DFT results

We ran r2SCAN+rVV10//rev-vdW-DF2 on the reaction Si2Cl6* → 2 SiCl3* on Si-terminated TaSi2(10-12) precovered with 6.5 Br per nm² (1.53 nm² cell) (remark: the same calculation in rev-vdW-DF2 missed its lab check on clean surfaces' barriers; the surface itself rearranges; the layer rearranges into a higher form than its reference, and a lower one may exist; further bonds break past the saddle) and found that its E_TS − E_IS, with the adsorbed reactant as initial state is 3.71 eV, its E_a,app (from the gas-phase reactant) is 3.22 eV and its E_TS(covered) − E_TS(clean), both relative to the gas phase is 2.85 eV.
We ran RPBE//rev-vdW-DF2 on the reaction Ir(MeCp)(cod)* → Ir(MeCp)* + cod* on Ir(111) precovered with 5.6 NH per nm² (1.61 nm² cell, cod: 1,5-cyclooctadiene) (remark: the layer has a lower arrangement that the search missed; the search may have missed a lower arrangement of the layer; the path may rise further; only an estimate, as no saddle converged; the reactant is unbound in this method, so this means little) and found that its E_TS − E_IS, with the adsorbed reactant as initial state is 2.53 eV.
When the reaction Cu(hfac)2* → Cu(CF3C(O)CC(CF3)O)(hfac)* + H* on Al-terminated θ-CuAl2(001) precovered with 2.7 C2H5 per nm² (1.83 nm² cell, hfac: hexafluoroacetylacetonate) is calculated with r2SCAN+rVV10//rev-vdW-DF2 (remark: the same calculation in rev-vdW-DF2 missed its lab check on clean surfaces' barriers; the surface itself rearranges; it may split as it lands; a lower path, on which other bonds change too, may exist; further bonds break past the saddle), the E_TS − E_IS, with the adsorbed reactant as initial state is 2.96 eV.
When the surface reaction HN(CH3)2_ads → N(CH3)2_ads + H_ads on single-crystal Pt(111) is calculated with rev-vdW-DF2 (remark: this method missed its lab check), the E_TS − E_IS, with the adsorbed reactant as initial state is 1.21 eV and the E_a,app (from the gas-phase reactant) is -0.29 eV.
We ran rev-vdW-DF2 on the reaction HCOOH* → HCO* + OH* on Mo(110) precovered with 4.5 N(CH3)2 per nm² (1.12 nm² cell) (remark: this method missed its lab check on clean surfaces' barriers; the layer rearranges into a higher form than its reference, and a lower one may exist) and found that its E_TS − E_IS, with the adsorbed reactant as initial state is 0.47 eV, its reverse activation energy relative to the separately adsorbed products is 1.87 eV and its E_TS(covered) − E_TS(clean), both relative to the gas phase is 0.95 eV.
We ran r2SCAN+rVV10//rev-vdW-DF2 on the reaction Al(iPr-amd)(CH3)2* → Al(iPr-amd)(CH3)* + CH3* on Al/Cu-terminated η2-CuAl(001) (axes b < c < a) (iPr-amd: N,N'-diisopropylacetamidinate) (remark: the same calculation in rev-vdW-DF2 missed its lab check) and found that its E_TS − E_IS, with the adsorbed reactant as initial state is 0.06 eV and its E_a,app (from the gas-phase reactant) is -1.25 eV.
We ran rev-vdW-DF2 on CHOH* dissociation to COH* + H* on the RuAl(110) surface exposing both Al and Ru (remark: this method missed its lab check; the saddle is mainly another motion than the bond's breaking) and found that its E_TS − E_IS, with the adsorbed reactant as initial state is 0.33 eV.
We ran rev-vdW-DF2 on the reaction Al(Me-amd)Cl* → Al(Me-amd)* + Cl* on Al-terminated NiAl(100) (Me-amd: N,N'-dimethylacetamidinate) (remark: this method missed its lab check) and found that its E_TS − E_IS, with the adsorbed reactant as initial state is 0.79 eV.
We ran r2SCAN+rVV10//rev-vdW-DF2 on Rh(acac)3(ads) → Rh(CH3C(O)CHC(CH2)O)(acac)2(ads) + H(ads) on B-precovered Rh(211) (11.2 B/nm²) (1.78 nm² cell, acac: acetylacetonate) (remark: the same calculation in rev-vdW-DF2 missed its lab check on clean surfaces' barriers; the surface itself rearranges; the slab's lower magnetic state isn't used) and found that its E_TS − E_IS, with the adsorbed reactant as initial state is 0.83 eV.
We ran optB88-vdW//rev-vdW-DF2 on bromine loss from adsorbed SiBrCH3 (SiBrCH3* → SiCH3* + Br*) on the Si/Ti-terminated C54-TiSi2(131) slab with bulk axes a < b < c (remark: the same calculation in rev-vdW-DF2 missed its lab check) and found that its E_TS − E_IS, with the adsorbed reactant as initial state is 0.03 eV.
We ran optB88-vdW//rev-vdW-DF2 on the reaction AlH3(N(CH3)3)* → AlH2(N(CH3)3)* + H* on Al-terminated Al3Ti(110) precovered with 6.4 I per nm² (1.4 nm² cell) (remark: the same calculation in rev-vdW-DF2 missed its lab check on clean surfaces' barriers; an adsorbed state may be short-lived; the layer has a lower arrangement that the search missed) and found that its E_TS − E_IS, with the adsorbed reactant as initial state is 0.16 eV.
We ran rev-vdW-DF2 on the reaction SiHC(CH3)(NCH3)2* → SiC(CH3)(NCH3)2* + H* on Ni(111) (remark: this method missed its lab check; the saddle is mainly another motion than the bond's breaking; further bonds break past the saddle) and found that its E_TS − E_IS, with the adsorbed reactant as initial state is 0.09 eV.
We ran RPBE//rev-vdW-DF2 on Hf(NH3)F4* dissociation into HfF4* and NH3* on the Hf/N-terminated HfN(100) surface and found that its E_TS − E_IS, with the adsorbed reactant as initial state is 0.85 eV.
When the reaction Si3H8* → SiH3SiHSiH3* + H* on Ru/Si-terminated CsCl-type RuSi(110) precovered with 7.2 Cl per nm² (0.97 nm² cell) is calculated with optB88-vdW//rev-vdW-DF2 (remark: the same calculation in rev-vdW-DF2 missed its lab check on clean surfaces' barriers; the surface itself rearranges; the layer rearranges into a higher form than its reference, and a lower one may exist; it may split as it lands; the barrier may be too high, as the path starts above the reactants' lowest state), the E_TS − E_IS, with the adsorbed reactant as initial state is 0.91 eV.
When C2H5* dissociation into CH3* and CH2* on the Co/Si-terminated CoSi2(110) surface is calculated with rev-vdW-DF2 (remark: this method missed its lab check), the E_TS − E_IS, with the adsorbed reactant as initial state is 1.42 eV.
We ran rev-vdW-DF2 on SiH3Cl* → SiH2Cl* + H* on Ni/Si-terminated NiSi(111) with 1.7 preadsorbed CH2CHCH2 per nm² (1.16 nm² cell) (remark: this method missed its lab check on clean surfaces' barriers; the barrier may be too low, as DFT didn't follow the whole path) and found that its E_TS − E_IS, with the adsorbed reactant as initial state is 0.01 eV, its reverse activation energy relative to the separately adsorbed products is 1.12 eV and its E_a,app (from the gas-phase reactant) is -0.50 eV.
We ran optB88-vdW//rev-vdW-DF2 on the reaction RuO(cymene)* → Ru(cymene)* + O* on Ru(10-15) precovered with 8.9 O per nm² (1.69 nm² cell, cymene: p-cymene) (remark: the same calculation in rev-vdW-DF2 missed its lab check on clean surfaces' barriers; the layer rearranges into a higher form than its reference, and a lower one may exist; the layer has a lower arrangement that the search missed; the search may have missed a lower arrangement of the layer) and found that its E_TS − E_IS, with the adsorbed reactant as initial state is 0.19 eV.
We ran optB88-vdW//rev-vdW-DF2 on the surface reaction Al(CH3)Cl2_ads → Al(CH3)Cl_ads + Cl_ads on single-crystal Co(0001) (remark: the same calculation in rev-vdW-DF2 missed its lab check; a bond is so stretched that an adsorbate may be little more than its pieces; further bonds break past the saddle) and found that its E_TS − E_IS, with the adsorbed reactant as initial state is 0.03 eV.
We ran rev-vdW-DF2 on the reaction AlH2(N(CH3)3)* → AlH(N(CH3)3)* + H* on Al-terminated Ni2Al3(10-11) (remark: this method missed its lab check) and found that its E_TS − E_IS, with the adsorbed reactant as initial state is 0.36 eV.
We ran r2SCAN+rVV10//rev-vdW-DF2 on the reaction Co(CH2CHCH2)(CO)3* → Co(CH2CHCH)(CO)3* + H* on Co/Si-terminated CoSi(100) precovered with 2.6 N(CH3)2 per nm² (1.56 nm² cell) (remark: the same calculation in rev-vdW-DF2 missed its lab check on clean surfaces' barriers; an adsorbed state may be short-lived; the slab's lower magnetic state isn't used) and found that its E_TS − E_IS, with the adsorbed reactant as initial state is 0.35 eV.
When AlH(CH3)2* → Al(CH3)2* + H* on Al/Co-terminated CoAl(110) with 6.6 preadsorbed CH3 per nm² (0.91 nm² cell) is calculated with rev-vdW-DF2 (remark: this method missed its lab check on clean surfaces' barriers; the layer rearranges into a higher form than its reference, and a lower one may exist), the E_TS − E_IS, with the adsorbed reactant as initial state is 0.13 eV.
We ran rev-vdW-DF2 on the surface reaction SiCl3N(CH3)2(a) → N(CH3)2(a) + SiCl3(a) on ZrSi2(021) terminated by Si (cell with c < a < b) (remark: this method missed its lab check; a lower path, on which other bonds change too, may exist; only an estimate, as no saddle converged) and found that its E_TS − E_IS, with the adsorbed reactant as initial state is 1.36 eV and its E_a,app (from the gas-phase reactant) is 0.68 eV.
When COH* dissociation to CO* + H* on the Ti5Si3(0001) surface exposing both Si and Ti is calculated with r2SCAN+rVV10//rev-vdW-DF2 (remark: the same calculation in rev-vdW-DF2 missed its lab check; run without spin, with rev-vdW-DF2's change with spin added; the program warned about an electronic state), the E_TS − E_IS, with the adsorbed reactant as initial state is 0.36 eV.
When the reaction Al(CH3)* → Al* + CH3* on Al-terminated Al3Ta(110) precovered with 9.3 C per nm² (1.4 nm² cell) is calculated with rev-vdW-DF2 (remark: this method missed its lab check on clean surfaces' barriers; the surface itself rearranges; the layer rearranges into a lower form than its reference; the layer has a lower arrangement that the search missed; counts from the reactant's rearranged layer; the top may be too high, as its layer is in a higher form than the reactant's; the search may have missed a lower arrangement of the layer; may include a further rebuilding of the surface), the E_TS − E_IS, with the adsorbed reactant as initial state is 0.01 eV.